Simulation summary

| Crystal | Symmetry | Method | Remark | Result |
|---|---|---|---|---|
| α-Al(100)/defect chalcopyrite ZnIn₂Se₄(100) interface | - | r2SCAN+rVV10 with HSE06 band edges | this method failed a lab check: a barrier's change between two metals on one substrate | φ_Bn 0.433 eV; φ_Bp 1.38 eV |
| body-centered cubic Na(110) on top of tetragonal CrO₂(110) | - | r2SCAN+rVV10 | - | work of separation per unit area 2.58 J m-2; minimum atom–atom distance between film and substrate 2.17 Å; Φ(Na) − Φ(CrO₂) -3.09 eV |
| Ca₂NI | P6₃/mmc | DD-r2SCANH with spin-orbit coupling | - | E_g^dir − E_g (DD-r2SCANH) 0.22 eV |
| Pm-3m Ni3Si(100) on P21/c Bi2O3(10-1) | - | r2SCAN+rVV10 with HSE06 band edges | this method failed a lab check: a barrier's change between two metals on one substrate | φ_Bn 0.970 eV; φ_Bp 2.09 eV |
| tetragonal TiH₂(101) on top of hexagonal Zr₅Ge₃(0001) | - | r2SCAN+rVV10 | - | work of separation per unit area 2.21 J m-2; minimum atom–atom distance between film and substrate 2.00 Å; Φ(TiH₂) − Φ(Zr₅Ge₃) 0.212 eV |
| cubic GaAs(110)/rutile-type CoF₂(100) heterostructure | - | r2SCAN+rVV10 with HSE06 band edges | - | E_v(GaAs) - E_v(CoF₂) 2.28 eV; E_c(GaAs) - E_c(CoF₂) -1.38 eV |
| α-Al(100) on top of tetragonal Cu₂HgSiTe₄(001) | - | r2SCAN+rVV10 | - | minimum atom–atom distance between film and substrate 2.51 Å; dipole-induced potential shift at the interface 0.0226 eV |
| amorphous HfSiO₄ with a Hf overlayer | - | r2SCAN meta-GGA | a learned potential made the glass; this method failed a lab check: effective work function on HfO₂ | effective work function of the metal on the dielectric 3.84 eV |
| hexagonal Mg(101̄1) on top of tetragonal ZrH₂(101), lattice match 2 | - | r2SCAN+rVV10 | - | work of separation per unit area 1.64 J m-2; minimum atom–atom distance between film and substrate 2.02 Å; Φ(Mg) − Φ(ZrH₂) 0.0831 eV |
| R-3c AlF3(01-12) on P-3m1 Ge2As2Te5(0001) | - | r2SCAN+rVV10 | - | work of separation per unit area 0.212 J m-2; minimum atom–atom distance between film and substrate 3.09 Å; dipole-induced potential shift at the interface 0.202 eV |
| trigonal TiTe₂(0001) on top of B1 KI(100) | - | r2SCAN+rVV10 | this method failed a lab check: work of separation | work of separation per unit area 0.209 J m-2 |
| tetragonal TaMoN(001)/trigonal SrMg₂Sb₂(101̄1) interface | - | r2SCAN+rVV10 with HSE06 band edges | this method failed a lab check: a barrier's change between two metals on one substrate | φ_Bn 0.297 eV; φ_Bp 0.998 eV |